Calculated properties

Within r2SCAN+D3(BJ), rhombohedral NaInSeTe (R3m, #160) (remark: doubtful: it includes the strain energy of another functional's geometry) is found to have a ΔHf of -0.78 eV atom⁻¹. Within PBEsol, ZnCdSn3O8 (Cm) is found to have a ΔHf of -1.54 eV atom⁻¹. Within LDA, orthorhombic Ga2Al3Sb3As2 (Imm2, #44) (remark: doubtful: it includes the strain energy of another functional's geometry) is found to have a ΔHf of -0.24 eV atom⁻¹. BiSbNb2O8 (I-4) was studied in r²SCAN, where its ΔHf equals -2.21 eV atom⁻¹. monoclinic K2LaBiSe4 (P2/m, #10) was studied in PBEsol, where its ΔHf equals -1.29 eV atom⁻¹. monoclinic GeSiN2O (Cc, #9) was studied in LDA, where its ΔHf equals -1.35 eV atom⁻¹. Within RPA@PBEsol, orthorhombic AlCoRuNi (Pmmm, #47) (remark: doubtful: it includes the strain energy of another functional's geometry) is found to have a ΔHf of -0.21 eV atom⁻¹. monoclinic K3Br2ClF6 (C2/m, #12) was studied in HSE06, where its ΔHf equals -1.78 eV atom⁻¹. Within LDA, trigonal ZrSn2S3Se3 (P3m1, #156) (remark: doubtful: it includes the strain energy of another functional's geometry) is found to have a ΔHf of -0.79 eV atom⁻¹. tetragonal LaScAl2 (P4/mmm, #123) was studied in PBEsol, where its ΔHf equals -0.40 eV atom⁻¹. tetragonal Ti4NbCo5 (P4/mmm, #123) was studied in r²SCAN (remark: doubtful: it includes the strain energy of another functional's geometry), where its ΔHf equals -0.32 eV atom⁻¹. triclinic MgCdGe2Bi3As (P1, #1) was studied in PBEsol, where its ΔHf equals 0.08 eV atom⁻¹. Within PBEsol, monoclinic indium pyrosilicate (C2/m, #12) is found to have a ΔHf of -2.32 eV atom⁻¹. Within r²SCAN, rhombohedral Hf2IrAl3 (R-3m, #166) is found to have a ΔHf of -0.78 eV atom⁻¹. Within rev-vdW-DF2, orthorhombic Pt2IrAg (Pmmm, #47) is found to have a ΔHf of 0.14 eV atom⁻¹. tetragonal Ti6Mo2CuNi3 (I4mm, #107) was studied in PBEsol, where its ΔHf equals -0.25 eV atom⁻¹.